Simulation summary

WTe$_2$, substitutional Se on the Te site in a sheet, 7.14% Se by HSE06 (remark: doubtful) -> electron affinity 3.49 eV
weissbergite (TlSbS2) [P-1], As substituting for S (site 4 of 4), 1 in 16 by N12 (remark: doubtful: it includes the strain energy of another functional's geometry) -> substitutional energy 1.82 eV
CdSnSeTe [R3m] by vdW-DF-C09 (remark: doubtful: it includes the strain energy of another functional's geometry) -> ΔH$_f$ -0.18 eV atom⁻¹
TiTa$_4$Mo$_5$ [P4/mmm] by PET-OMAD-S (machine-learned potential) -> lowest optical phonon frequency at Γ (imaginary shown as negative) 33.07 cm-1
CrTiHfN3 [P3m1], (11-20) surface, 7.7 Å film by HSE06 (remark: not the ground state) -> calculated VBM–CBM gap 0.00 eV
Sc$_6$ZnAl$_5$ [Cmmm], (010) surface, 21.2 Å film by SG4 (remark: doubtful: it includes the strain energy of another functional's geometry) -> surface energy per unit area 1.52 J/m²
MoNi$_2$Zn [P4/mmm], (110) surface, 7.4 Å film by LDA -> D(E) averaged from about 0.2 eV below to about 0.2 eV above E$_F$ 0.721 states/eV per atom
BaPtSi$_3$ [I4mm], (100) surface, 11.0 Å film by HSE06 -> D(E) averaged from about 0.2 eV below to about 0.2 eV above E$_F$ 0.360 states/eV per atom